At the r²SCAN level, an In atom (bonded to 6 O; to 4 O without the defect; 2.63 Å from the defect) at interstitial H (charge +1; as a hydroxyl; nearest metals Zn at 2.6 Å, In at 2.6 Å, In at 2.7 Å, Ga at 3.3 Å and Ga at 3.6 Å) in low-density amorphous InGaZnO4 (4.75 g/cm³) (remark: not checked against measurements; a learned potential made the glass; includes a lasting rearrangement of the glass; without the cell's charged background, about 0.2 eV higher per unit of positive charge; with the core hole its sign may differ) shows an In 1s binding energy shift without final-state effects, relative to the In average in the defect-free film of 0.78 eV and an initial-state In 1s core-level shift (CLS) from the same atom's binding energy in the pristine structure of 0.36 eV.